Calculated properties

At the r2SCAN+D3(BJ) level, tungsten dioxide (space group C2/c, #15) shows an avg. NN distance at the W site (4 neighbors) of 2.000 angstrom.